DFT results

compound & space group & system & functional & result \\
\hline
MgTaCo2 & Fm-3m & - & SCAN & density of electronic states g(E) within roughly 0.2 eV on either side of the Fermi level 0.360 states/eV per atom; mean magnitude of the group velocity on the Fermi surface 4.623 10⁵ m/s; spin polarization near the Fermi level 79.59 %; largest atomic spin magnetic moment 0.867 μB \\
CdPt$_5$Si & P4/mmm & - & LDA+SOC & density of electronic states g(E) within roughly 0.2 eV on either side of the Fermi level 0.606 states/eV per atom \\
RhCu7 & P-6m2 & at 2.5 GPa & LDA & density of electronic states g(E) within roughly 0.2 eV on either side of the Fermi level 0.399 states/eV per atom \\
Ti$_5$Si & P$\bar{6}$2m & at a pressure of 5 GPa & MVS & density of electronic states g(E) within roughly 0.2 eV on either side of the Fermi level 0.929 states/eV per atom \\